Calculated properties

[PET-OMat-S (machine-learned potential)] ScSbSeTe₂, freestanding sheet (remark: without LO-TO splitting): ω_max(Γ) = 236 cm⁻¹